Computed values

## Co2PdPt in P4/nmm
HSE06 results
net spin moment: 1.18 Bohr magnetons per atom